First-principles data

CdZn2SSe2 (space group Cm) by DFT (r2SCAN) → hole effective mass (harmonic mean over directions) 0.328 m0